DFT results

formula & space group & case & method & remark & result \\
\hline
a-InZnO (In:Zn = 1:2) & - & In atom (with a share of the trapped electrons; neighbours O at 2.14, 2.16, 2.21 and 2.21 Å; H at 2.37 Å; nearest metal In at 3.00 Å; 2.37 Å from the defect) at an O vacancy holding one H (charge -1; as H on metal; the missing O was bonded to 2 In and 2 Zn; nearest metals Zn at 1.9 Å, Zn at 2.0 Å, In at 2.2 Å, In at 2.4 Å and Zn at 3.3 Å) & LAK on r2SCAN geometries & such values missed their lab check, which had only other elements; a learned potential made the glass; it may ionize in a larger cell; metals trap two of the electrons, and in HSE06 such forms are almost never as stable as charge +1 & ¹¹⁵In NQCC (C_Q) 213 MHz; η_Q 0.19 \\
nickeline (NiAs) & P63/mmc & (10-10) top surface, current along [-12-10], single crystal with fully diffuse surfaces & r2SCAN + a Boltzmann size-effect model & not checked against measurements; its bulk resistivity comes from a calculation that missed its lab check; the lattice has imaginary phonons at 295 K in one or more functionals & electrical resistivity as a 5 nm thin film at 295 K 22.3 micro-ohm cm; electrical resistivity as a 10 nm thin film at 295 K 18.8 micro-ohm cm; electrical resistivity as a 20 nm thin film at 295 K 17.0 micro-ohm cm \\
Al2O3 (amorphous, 7.2 surface OH per nm²) & - & intact adsorbed imidazole, surface concentration Γ = 0.90 nm⁻² & r2SCAN on r2SCAN+rVV10 geometries & one small patch, and a learned potential made the glass; the surface is metastable, as it has a lower form & adsorption-induced vacuum level shift ΔE_vac (relative to the surface without adsorbate) -1.28 eV \\
Rh7B3 & P63mc & - & r2SCAN+rVV10//rev-vdW-DF2 & not checked against measurements & Gibbs free energy of formation at 200 °C (harmonic approximation) -0.294 eV atom⁻¹; Gibbs free energy of formation at 300 °C (harmonic approximation) -0.299 eV atom⁻¹; Gibbs free energy of formation at 400 °C (harmonic approximation) -0.305 eV atom⁻¹ \\
2 Al atoms clustered on an α-cristobalite SiO2(101) surface having 4.9 single surface hydroxyls (one OH per Si) per nm² & - & adsorbed without reacting with the surface & HSE06+D3(BJ)//r2SCAN+rVV10 & the same calculation in r2SCAN+rVV10 missed its lab check & energy of the heaped or upright form less the flat-lying form 0.21 eV \\
molybdenum (Mo) & Im-3m, cubic & step along the [01-1] direction, of the type produced by an offcut toward (111), on the (211)-oriented surface, unreconstructed monatomic step, vicinal (433) surface, terrace width 6.3 Å, Mo atom with coordination number 12 (cutoff 3.25 Å) & GGA-PBEsol & - & outward relaxation perpendicular to the vicinal surface relative to the bulk-terminated position 0.01 Å; average bond length change relative to bulk -1.5 %; centroid of the occupied d-projected DOS with respect to E_F -2.66 eV \\
clean Ge(100)-p(2×2) surface with asymmetric dimers & - & C atom (in C5MoO5; bonded to O and Mo; one of 5 alike) of reacted Mo(CO)6 (split into C5MoO5 (on Ge) and CO (on Ge)), surface concentration Γ = 0.78 nm⁻² & PBEsol ΔSCF on r2SCAN+rVV10 geometries & its lab check passed, but had no case like this; other products may be lower; less sure, as electrons probably drifted into a level that the hole pulls down & C 1s core-level binding energy (CLBE, from the surface's pre-adsorption vacuum level, aligned to one measured peak) 291.30 eV \\
H⁺ bound to O at the 180° (100) domain wall in orthorhombic Pca2_1 Hf0.5Zr0.5O2 & - & X_2^- mode keeps its sign across the DW, polar layers unshifted, [001] layered cation ordering, q = +1, O_3c site at (0.25, 0.75, 0.25) in the nonpolar reference cell, 1 defect/51 Å² of DW, DW motion by O shifts inside the cation tetrahedra & PBEsol on r2SCAN+rVV10 geometries & not checked against measurements; depends on the cell's width & total barrier to moving the same area of domain wall with no defect present 0.294 eV \\
H-covered 4H-SiC(000-1) & - & reaction SiH3(g) + H* → SiH4(g) (abstraction by a radical) at a surface C atom, 0.98 nm² cell & transition-state theory on HSE06-D3(BJ)//r2SCAN+rVV10 with a CCSD(T) cluster correction & r2SCAN+rVV10 missed its lab check on barriers & lg(r/s⁻¹) per vacant site for reaction from the gas phase at 1100 °C and 1 Torr 3.1; lg(r/s⁻¹) per vacant site for reaction from the gas phase at 1350 °C and 1 Torr 3.5; lg(r/s⁻¹) per vacant site for reaction from the gas phase at 1600 °C and 1 Torr 3.7 \\
carbon (C) & Fd-3m, cubic & aluminum on a lattice site (Al(C)), charge +1, spin 1, about C3v symmetry, nucleus: C with 4 C at 1.49 to 1.56 Å, 1.49 Å from the atom with the most spin, mean of 3 alike & DD-PBE0 on HSE06 geometries & probably depends on the cell's size & carbon-13 contact hyperfine coupling -4.08 MHz; axial component b of the carbon-13 hyperfine tensor (A∥ = a + 2b) 1.26 MHz; Voronoi spin population of the atom 0.012 electrons \\
reaction TaHCl4(g) + e⁻ → TaCl4⁻(g) + H(g) & - & - & r2SCAN-D4//ωB97X-D3(BJ) & not checked against measurements; a ground state's spin is unsure & thermochemical threshold at 0 K 0.79 eV \\
reaction HNC(g) + e⁻ → NH⁻(g) + C(g) & - & parent molecule: hydrogen isocyanide & B2GP-PLYP-D3(BJ)//ωB97X-D3(BJ) & not checked against measurements & thermochemical threshold at 0 K 8.72 eV \\
amorphous InGaZnO_x (In/Ga/Zn molar ratio 1/2/1) & - & O atom (bonded to 1 In and 2 Zn; 2.83 Å from the defect) at an O vacancy holding two H (charge 0; as two H on metals; the missing O was bonded to 1 Ga and 3 Zn; nearest metals Zn at 1.7 Å, Zn at 1.9 Å, Zn at 1.9 Å, Ga at 2.4 Å and In at 3.5 Å) & HSE06 on r2SCAN geometries & such values missed their lab check; a learned potential made the glass; includes a lasting rearrangement of the glass & nuclear quadrupole coupling constant C_Q of ¹⁷O 3.97 MHz \\
non-crystalline Si4O5N2 & - & one NO molecule & rev-vdW-DF2 on r2SCAN+rVV10 geometries & not checked against measurements; a learned potential made the glass; the search can miss sites where the gas takes an electron or reacts; in some cells a structure isn't fully relaxed & energy barrier for diffusion along the easiest path through the glass (highest point minus lowest-energy site, median of 5 supercells) 1.62 eV \\
SiH4* on O-precovered Ru(0001), 11.8 O nm⁻² & - & supercell area of 1.02 nm² & rev-vdW-DF2 & this method missed its lab check on clean surfaces; it may split as it lands & E_ads (negative if bound) -0.23 eV \\
a-GaZnO (Ga:Zn = 2:1) & - & O atom (bonded to 3 Ga at 1.85 to 2.01 Å), quenched, defect-free, sample ID 1 & r²SCAN & such values missed their lab check; a learned potential made the glass & nuclear quadrupole coupling constant C_Q of ¹⁷O 4.82 MHz; η_Q 0.76 \\
Si3H8* on TiSi2(131) (C54 phase, Si/Ti termination, cell with a < b < c) & - & - & detailed balance with unit sticking on rev-vdW-DF2 & this method missed its lab check on binding energies & base-10 logarithm of the desorption rate constant in s⁻¹ at 200 °C -4.1; base-10 logarithm of the desorption rate constant in s⁻¹ at 300 °C 0.1; base-10 logarithm of the desorption rate constant in s⁻¹ at 400 °C 3.0 \\
WO3 & P21/c & interstitial H & HSE & a lower state may be missing; a less sure level; the host's gap is unsure & E(1+/0) - E_VBM 2.94 eV; E_CBM - E(1+/0) 0.17 eV \\
HfZrO4 & Pc & Si on Hf's site, polar orthorhombic phase, Hf and Zr in alternate (001) planes, charge +1, spin 1/2, about C1 symmetry, nucleus: Zr with 7 O at 2.03 to 2.27 Å, 3.73 Å from the atom with the most spin & DD-PBE0 on HSE06 geometries & - & ⁹¹Zr nuclear quadrupole coupling constant (NQCC) -28.5 MHz; Voronoi spin population of the atom -0.001 electrons \\
gaseous ZrCl(OMe)3 & - & name: chlorotrimethoxozirconium & ωB97M-V//ωB97X-D3(BJ) & not checked against measurements & VIE 10.21 eV; first adiabatic ionization energy 9.46 eV \\
BuOH adsorbed on β-Si3N4(0001) with 6.0 F and 6.0 NH per nm² & - & adsorbed as the whole molecule, 0.67 per square nanometre & r2SCAN+rVV10 & - & shortest O-H···F hydrogen bond length, from adsorbate H to acceptor F 1.88 Å \\
amorphous InGaZnO4 of low density (4.75 g/cm³) & - & O atom (neighbours Ga at 1.87 Å (which has 4 O), In at 2.09 Å (5 O), In at 2.21 Å (5 O), In at 2.54 Å (4 O); 2.4 Å from the defect) at an O vacancy (charge 0; the missing O was bonded to 2 In and 1 Ga; nearest metals Ga at 1.9 Å, In at 1.9 Å, In at 2.4 Å, Zn at 3.3 Å and Zn at 3.4 Å), 1 eV broadening, energy scale calibrated to ZnO's measured peak & r2SCAN with a full core hole & such values missed their lab check; a learned potential made the glass; the structure isn't a minimum in HSE06 & O K-edge absorption onset at a cross section of 0.25 Mb 531.79 eV; centroid energy of the O K-edge absorption spectrum between 528 and 548 eV 538.41 eV; 1st peak energy in O K-XANES (of 3 peaks) 535.5 eV; O K-edge photoabsorption peak location (no. 2 of 3) 538.2 eV; position of the 3rd of 3 oxygen K-edge X-ray absorption peaks 541.0 eV \\
an O vacancy near the interface of SiO2 on Si0.75Ge0.25(001) strained to Si & - & 2.7 Å into the amorphous SiO2 from interface 1, at a site bonded to 2 Si & HISS & one site in one model; one charge is only metastable; the same calculation in HSE06 missed its lab check & thermodynamic charge transition level ε(+1/0) referenced to the Si0.75Ge0.25 valence band maximum -2.96 eV \\
amorphous In-Ga-Zn oxide (In:Ga:Zn = 1:1:4) & - & Zn atom (bonded to 4 O; 3.52 Å from the defect) at an O vacancy holding one H (charge +1; as H on metal; the missing O was bonded to 4 Zn; nearest metals Zn at 2.1 Å, Zn at 2.3 Å, Zn at 2.4 Å, Zn at 2.6 Å and Zn at 3.3 Å) & r²SCAN & such values missed their lab check; a learned potential made the glass; includes a lasting rearrangement of the glass & ⁶⁷Zn quadrupolar coupling constant C_Q 26.3 MHz; η_Q 0.45 \\